Simulation summary

Within r2SCAN meta-GGA, Au6AgSr2Si [C2/m] is found to have an interband ε2 (0.5 eV) of 71, an interband ε2 (0.75 eV) of 54, an interband ε2 (1 eV) of 36, an interband ε2 (1.25 eV) of 27, an interband ε2 (1.5 eV) of 22 and an interband ε2 (2 eV) of 13.